Task: estimate the optB88-vdW result for a free-standing 2D crystal of ordered In0.5Ga0.5O (remark: doubtful).
Answer: electron affinity 6.84 eV

Q: What does PET-MAD-S 1.6+D3(BJ) (machine-learned potential) give for ordered TiPtGe0.5Si0.5 (P-4m2)?
A: The shear modulus (Hill average) is 69.57 GPa, the Young's modulus (Hill average) is 184.0 GPa, the elastic constant C11 is 275.6 GPa, the elastic constant C12 is 103.5 GPa, the elastic constant C13 is 138.6 GPa and the elastic constant C33 is 240.0 GPa.

Q: What does PBE give for Al2B2N2AsP (P3m1) (3 + 3 superlattice)?
A: The mean electron mass is 0.28 electron masses.

Q: What does PET-OMAD-S (machine-learned potential) give for Hf2Ti2CN (I-4m2) (1 + 1 superlattice)?
A: The shear modulus (Hill average) is 92.73 GPa, the Young's modulus (Hill average) is 232.1 GPa, the elastic constant C11 is 354.7 GPa, the elastic constant C12 is 100.7 GPa, the elastic constant C13 is 86.75 GPa and the elastic constant C33 is 199.3 GPa.

Task: estimate the vdW-DF-C09 result for CoPdNi2Ge2Si2 (Pm) (2 + 2 superlattice).
Answer: calculated band gap 0.00 eV

Task: estimate the MACE-MPA-0 (machine-learned potential) result for ordered Al0.5Ga0.5Sb (P3m1) (3 + 3 superlattice).
Answer: volume 29.8 Å³ per atom

Q: What does LDA give for MgSn2I6 (P-31m)?
A: The density is 5.185 g/cm³, the mean distance to the nearest neighbour is 2.942 Å, the lattice constant a is 7.473 Å, the lattice constant c is 6.774 Å and the mean distance from I to its 3 nearest neighbours is 3.043 Å.

Q: What does PET-OMAD-S (machine-learned potential) give for CuAu-ordered GaSb0.5As0.5 (1 + 1 superlattice)?
A: The volume is 25.5 Å³ per atom.

Task: estimate the PBE result for a free-standing 2D crystal of MoSe2.
Answer: ionization potential 5.27 eV

Q: What does PET-OMat-S (machine-learned potential) give for HfCoNi (P-4m2) (2 + 2 superlattice)?
A: The volume is 13.6 Å³ per atom.

Q: What does GW (G0W0@PBE) give for ordered Hf0.5Ti0.5O2 (P21212)?
A: The calculated band gap is 4.44 eV.
Experimentally, Hf0.5Ti0.5O2 (orthorhombic, Pbcn) has an optical gap of 3.42 eV (film, annealed, indirect allowed transition, XPS Hf:Ti 0.38:0.62, optical absorption).

Task: estimate the LDA result for a free-standing 2D crystal of ScSbSeTe2 (two layers, turned 180°, Te over Sc) (remark: doubtful).
Answer: work function 5.84 eV

Q: What does PBE+D4 give for Au2AgIn (Pmm2)?
A: The density of states within about 0.4 eV of the Fermi level is 0.262 states/eV per atom.

Task: estimate the vdW-DF2 result for a sheet of TiS2.
Answer: electron affinity 5.87 eV

Q: What does PBEsol give for bcc V?
A: The lattice constant a is 2.959 Å, the density is 6.532 g/cm³, the mean distance to the nearest neighbour is 2.562 Å and the mean distance from V to its 8 nearest neighbours is 2.562 Å.
When it is measured, a = 3.028 Å (contains 0.038 wt% O and 0.021 wt% N, X-ray diffraction) and the density is 5.96 g/cm³ (bcc, 293 K).

Task: estimate the PBE result for Li2CuSb (F-43m).
Answer: energy of formation -0.43 eV per atom

Task: estimate the PBE result for Cd2ZnSeSTe (Pmn21) (2 + 2 superlattice).
Answer: volume 28.4 Å³ per atom

Q: What does PBEsol give for Mg2ZnCdTe4 (P-4m2) (1 + 1 superlattice)?
A: The elastic constant C33 is 53.88 GPa, the elastic constant C44 is 18.86 GPa, the Poisson's ratio (Hill average) is 0.343, the longitudinal speed of sound in a polycrystal is 3.548 km/s, the transverse speed of sound in a polycrystal is 1.736 km/s and the elastic Debye temperature is 182.4 K.

Task: estimate the MACE-MPA-0 (machine-learned potential) result for MgCu2Si (P63/mmc).
Answer: bulk modulus 91 GPa

Task: estimate the r2SCAN result for MoNiCuAl (Pmmm) (remark: doubtful: it includes the strain energy of another functional's geometry).
Answer: energy of formation -0.04 eV per atom

Task: estimate the PBE result for CoNiSSe (P3m1) (3 + 3 superlattice).
Answer: density of states within about 0.4 eV of the Fermi level 0.863 states/eV per atom, spin polarisation near the Fermi level -3.19 % and largest spin moment on one atom 0.507 μB

Q: What does r2SCAN give for a free-standing 2D crystal of ZrS2 (two layers, parallel, S over a deeper S)?
A: The electron affinity is 5.37 eV.

Task: estimate the PBE result for Co2AuZn (C2/m).
Answer: net moment 0.77 μB per atom

Task: estimate the r2SCAN result for ordered PbCdSeTe0.5S0.5 (Pm) (1 + 1 superlattice).
Answer: density 7.242 g/cm³, mean distance to the nearest neighbour 2.791 Å, lattice constant a 7.305 Å, lattice constant b 4.276 Å, lattice constant c 7.353 Å and β of the conventional cell 107.2 °